Computed values

Calculations on an O atom (bonded to 2 In and 1 Ga; 2.62 Å from the defect) at an O vacancy holding one H (charge +1; as H on metal; the missing O was bonded to 1 In and 2 Ga; nearest metals Ga at 1.9 Å, In at 2.3 Å, Ga at 2.5 Å, Ga at 2.8 Å and Ga at 3.5 Å) in amorphous indium gallium oxide with an atomic In:Ga ratio of 1:2 with LAK on r2SCAN geometries (remark: such values missed their lab check; a learned potential made the glass) yield a quadrupole coupling C_Q of ¹⁷O of 4.29 MHz. With HSE06 on r2SCAN geometries, we obtain for an O atom (bonded to 1 Ga and 2 Zn; 3.68 Å from the defect) at interstitial H (charge -1; as a hydroxyl; nearest metals Zn at 2.4 Å, Zn at 2.4 Å, Zn at 2.5 Å, Zn at 2.6 Å and Ga at 2.7 Å) in amorphous Ga-Zn oxide (Ga:Zn = 1:1) (remark: such values missed their lab check; a learned potential made the glass; metals trap two of the electrons; includes a lasting rearrangement of the glass) a quadrupole coupling C_Q of ¹⁷O of 4.24 MHz. Calculations on an O atom (bonded to 2 In and 2 Zn; 3.62 Å from the defect) at interstitial H (charge +1; as a hydroxyl; nearest metals In at 2.4 Å, In at 2.6 Å, Ga at 3.0 Å, In at 3.1 Å and In at 3.3 Å) in amorphous In-Ga-Zn-O (In:Ga:Zn = 3:2:1) with HSE06 on r2SCAN geometries (remark: such values missed their lab check; a learned potential made the glass; the sign means little, as η is near 1) yield a quadrupole coupling C_Q of ¹⁷O of -1.48 MHz. With r²SCAN, we obtain for an O atom (bonded to 4 In; 3.17 Å from the defect) at an O vacancy (charge 0; the missing O was bonded to 4 In; nearest metals In at 2.0 Å, In at 2.1 Å, In at 2.5 Å, In at 2.7 Å and Ga at 3.4 Å) in amorphous In-Ga-Zn-O (In:Ga:Zn = 4:1:1) (remark: such values missed their lab check; a learned potential made the glass) a quadrupole coupling C_Q of ¹⁷O of 2.87 MHz and a field-gradient asymmetry η of 0.77. With r²SCAN, we obtain for an O atom (bonded to 2 In and 2 Zn; 2.85 Å from the defect) (the lower in coupling of 2 such) at an O vacancy with one H 2.4 Å away (charge -1; as H on metal; the missing O was bonded to 1 In and 2 Zn; the metals nearest to the vacant site are Zn at 1.5 Å, Zn at 1.6 Å, In at 2.4 Å, Zn at 2.8 Å and Zn at 2.9 Å) in amorphous In-Ga-Zn-O (In:Ga:Zn = 5:1:6) (remark: such values missed their lab check; a learned potential made the glass; it may ionize in a larger cell; metals trap two of the electrons, and in HSE06 such forms are almost never as stable as charge +1) a quadrupole coupling C_Q of ¹⁷O of -3.39 MHz and a field-gradient asymmetry η of 0.74. Calculations on an O atom (bonded to 3 In; 3.43 Å from the defect) at interstitial H (charge +1; as a hydroxyl; nearest metals In at 2.7 Å, In at 2.7 Å, In at 2.8 Å, In at 2.9 Å and In at 3.0 Å) in amorphous indium gallium oxide with an atomic In:Ga ratio of 3:1 with LAK on r2SCAN geometries (remark: such values missed their lab check; a learned potential made the glass; includes a lasting rearrangement of the glass) yield a quadrupole coupling C_Q of ¹⁷O of 5.63 MHz. Calculations on an O atom (bonded to 1 In and 2 Ga; 2.55 Å from the defect) at an O vacancy with one H 2.2 Å away (charge -1; as H on metal; the missing O was bonded to 3 Ga; the metals nearest to the vacant site are Ga at 1.5 Å, Ga at 1.6 Å, Ga at 2.2 Å, In at 3.2 Å and Ga at 3.4 Å) in amorphous indium gallium oxide with an atomic In:Ga ratio of 1:5 with LAK on r2SCAN geometries (remark: such values missed their lab check; a learned potential made the glass; metals trap two of the electrons, and in HSE06 such forms are almost never as stable as charge +1) yield a quadrupole coupling C_Q of ¹⁷O of 4.45 MHz. Calculations on an O atom (bonded to 3 Ga; 3.08 Å from the defect) at interstitial H (charge +1; as a hydroxyl; nearest metals Ga at 2.4 Å, Ga at 2.4 Å, Ga at 2.8 Å, Zn at 2.9 Å and Ga at 3.0 Å) in amorphous gallium zinc oxide with an atomic Ga:Zn ratio of 5:1 with LAK on r2SCAN geometries (remark: such values missed their lab check; a learned potential made the glass) yield a quadrupole coupling C_Q of ¹⁷O of 5.33 MHz. Calculations on an O atom (bonded to 3 Zn; to 4 Zn without the defect; 3.32 Å from the defect) at interstitial H (charge -1; as H on metal; nearest metals Zn at 1.7 Å, Zn at 1.7 Å, Ga at 2.9 Å, Zn at 3.2 Å and Zn at 3.2 Å) in amorphous gallium zinc oxide with an atomic Ga:Zn ratio of 1:5 with HSE06 on r2SCAN geometries (remark: such values missed their lab check; a learned potential made the glass; usually not the lowest form at this charge) yield a quadrupole coupling C_Q of ¹⁷O of 4.25 MHz. Calculations on an O atom (bonded to 3 In; 2.85 Å from the defect) at an O vacancy holding one H (charge -1; as H on metal; the missing O was bonded to 3 In and 1 Ga; nearest metals Ga at 1.8 Å, In at 2.2 Å, In at 2.4 Å, In at 2.5 Å and Ga at 3.4 Å) in amorphous In-Ga-Zn-O (In:Ga:Zn = 2:1:2) with r²SCAN (remark: such values missed their lab check; a learned potential made the glass; it may ionize in a larger cell; metals trap two of the electrons, and in HSE06 such forms are almost never as stable as charge +1; the sign means little, as η is near 1) yield a quadrupole coupling C_Q of ¹⁷O of 2.04 MHz and a field-gradient asymmetry η of 0.93. With r²SCAN, we obtain for an O atom (bonded to 1 In, 2 Ga and 1 Zn; to 1 In and 2 Ga without the defect; 3.09 Å from the defect) at an O vacancy with one H 2.2 Å away (charge -1; as H on metal; the missing O was bonded to 3 Ga; the metals nearest to the vacant site are Ga at 1.6 Å, Ga at 1.6 Å, Ga at 2.5 Å, Ga at 3.2 Å and Ga at 3.3 Å) in amorphous In-Ga-Zn-O (In:Ga:Zn = 1:3:2) (remark: such values missed their lab check; a learned potential made the glass; metals trap two of the electrons, and in HSE06 such forms are almost never as stable as charge +1) a quadrupole coupling C_Q of ¹⁷O of 3.76 MHz and a field-gradient asymmetry η of 0.35. With LAK on r2SCAN geometries, we obtain for an O atom (bonded to 1 Ga and 2 Zn; 2.97 Å from the defect) at interstitial H (charge -1; as H on metal; nearest metals Zn at 1.6 Å, Zn at 1.6 Å, Ga at 3.0 Å, Zn at 3.5 Å and Zn at 3.6 Å) in amorphous gallium zinc oxide with an atomic Ga:Zn ratio of 1:2 (remark: such values missed their lab check; a learned potential made the glass; usually not the lowest form at this charge; includes a lasting rearrangement of the glass) a quadrupole coupling C_Q of ¹⁷O of 3.96 MHz. Calculations on an O atom (bonded to 2 Ga and 1 Zn; 2.57 Å from the defect) at an O vacancy holding one H (charge +1; as H on metal; the missing O was bonded to 1 In and 2 Ga; nearest metals Ga at 1.6 Å, In at 2.5 Å, Ga at 2.8 Å, Ga at 2.8 Å and In at 3.2 Å) in amorphous In-Ga-Zn-O (In:Ga:Zn = 2:3:1) with r²SCAN (remark: such values missed their lab check; a learned potential made the glass; includes a lasting rearrangement of the glass) yield a quadrupole coupling C_Q of ¹⁷O of 6.03 MHz and a field-gradient asymmetry η of 0.29. Calculations on an O atom (bonded to 3 Ga; 2.75 Å from the defect) at interstitial H (charge +1; as a hydroxyl; nearest metals Ga at 2.4 Å, Ga at 2.4 Å, Ga at 2.5 Å, Ga at 2.5 Å and Ga at 2.6 Å) in amorphous Ga2O3 with HSE06 on r2SCAN geometries (remark: such values missed their lab check; a learned potential made the glass) yield a quadrupole coupling C_Q of ¹⁷O of 5.51 MHz. Calculations on an O atom (bonded to 2 In and 2 Zn; 3.43 Å from the defect) at an O vacancy (charge 0; the missing O was bonded to 3 In and 1 Zn; nearest metals Zn at 1.9 Å, In at 1.9 Å, In at 2.1 Å, In at 2.3 Å and Ga at 3.3 Å) in amorphous In-Ga-Zn-O (In:Ga:Zn = 2:1:3) with HSE06 on r2SCAN geometries (remark: such values missed their lab check; a learned potential made the glass) yield a quadrupole coupling C_Q of ¹⁷O of 3.79 MHz. With LAK on r2SCAN geometries, we obtain for an O atom (bonded to 4 Zn; 3.89 Å from the defect) at interstitial H (charge -1; as a hydroxyl; nearest metals Zn at 2.4 Å, Zn at 2.5 Å, Zn at 2.7 Å, Zn at 2.8 Å and In at 2.8 Å) in amorphous indium zinc oxide with an atomic In:Zn ratio of 1:5 (remark: such values missed their lab check; a learned potential made the glass; it may ionize in a larger cell; metals trap two of the electrons, and in HSE06 such forms are almost never as stable as charge +1; includes a lasting rearrangement of the glass) a quadrupole coupling C_Q of ¹⁷O of 2.75 MHz. With r²SCAN, we obtain for an O atom (bonded to 2 Ga and 1 Zn; 2.93 Å from the defect) at interstitial H (charge -1; as H on metal; nearest metals Zn at 1.6 Å, Zn at 1.8 Å, Ga at 2.5 Å, Zn at 3.1 Å and Zn at 3.3 Å) in amorphous In-Ga-Zn oxide (In:Ga:Zn = 1:3:6) (remark: such values missed their lab check; a learned potential made the glass; usually not the lowest form at this charge) a quadrupole coupling C_Q of ¹⁷O of 4.69 MHz and a field-gradient asymmetry η of 0.25. With r²SCAN, we obtain for an O atom (bonded to 1 In and 3 Ga; 2.57 Å from the defect) at an O vacancy holding two H (charge +2; as one H on metal and a hydroxyl; the missing O was bonded to 1 In and 2 Ga; nearest metals Ga at 1.9 Å, Ga at 2.2 Å, In at 2.8 Å, In at 3.4 Å and In at 3.5 Å) in amorphous In-Ga-Zn oxide (In:Ga:Zn = 3:1:1) (remark: such values missed their lab check; a learned potential made the glass) a quadrupole coupling C_Q of ¹⁷O of 2.19 MHz and a field-gradient asymmetry η of 0.16. With HSE06 on r2SCAN geometries, we obtain for an O atom (bonded to 1 In and 2 Zn at 1.90 to 2.00 Å) in amorphous In-Ga-Zn-O (In:Ga:Zn = 5:1:3) (quenched structure 6, no defects) (remark: such values missed their lab check; a learned potential made the glass) a quadrupole coupling C_Q of ¹⁷O of 4.35 MHz. Calculations on an O atom (bonded to 2 In and 2 Zn; to 2 In and 1 Zn without the defect; 3.17 Å from the defect) at an O vacancy holding one H (charge -1; as H on metal; the missing O was bonded to 1 In, 1 Ga and 2 Zn; nearest metals In at 1.6 Å, Ga at 1.6 Å, Zn at 2.5 Å, Ga at 2.9 Å and Zn at 2.9 Å) in amorphous In-Ga-Zn oxide (In:Ga:Zn = 1:1:2) with HSE06 on r2SCAN geometries (remark: such values missed their lab check; a learned potential made the glass; metals trap two of the electrons, and in HSE06 such forms are almost never as stable as charge +1) yield a quadrupole coupling C_Q of ¹⁷O of -3.26 MHz. With LAK on r2SCAN geometries, we obtain for an O atom (bonded to 1 In and 2 Ga; 2.82 Å from the defect) at an O vacancy (charge 0; the missing O was bonded to 1 In and 2 Ga; nearest metals Ga at 1.5 Å, In at 1.6 Å, Ga at 2.6 Å, Ga at 3.3 Å and In at 3.4 Å) in amorphous indium gallium oxide with an atomic In:Ga ratio of 1:1 (remark: such values missed their lab check; a learned potential made the glass) a quadrupole coupling C_Q of ¹⁷O of 5.24 MHz. With r²SCAN, we obtain for an O atom (bonded to 1 In, 1 Ga and 1 Zn; 2.89 Å from the defect) at an O vacancy holding two H (charge +2; as one H on metal and a hydroxyl; the missing O was bonded to 1 In and 2 Zn; nearest metals Zn at 1.9 Å, Zn at 2.0 Å, In at 2.1 Å, In at 3.3 Å and Ga at 3.4 Å) in amorphous In-Ga-Zn-O (In:Ga:Zn = 3:1:2) (remark: such values missed their lab check; a learned potential made the glass; the sign means little, as η is near 1) a quadrupole coupling C_Q of ¹⁷O of -4.07 MHz and a field-gradient asymmetry η of 0.97. Calculations on an O atom (bonded to 3 In and 1 Ga at 2.00 to 2.36 Å) in amorphous In-Ga-Zn-O (In:Ga:Zn = 10:1:1) (quenched structure 6, no defects) with r²SCAN (remark: such values missed their lab check; a learned potential made the glass) yield a quadrupole coupling C_Q of ¹⁷O of 1.65 MHz and a field-gradient asymmetry η of 0.17. With r²SCAN, we obtain for an O atom (bonded to 4 In at 2.08 to 2.29 Å) (the lower in coupling of 2 such) in amorphous In2O3 (defect-free, quenched sample 6) (remark: such values missed their lab check; a learned potential made the glass) a quadrupole coupling C_Q of ¹⁷O of -2.30 MHz and a field-gradient asymmetry η of 0.78.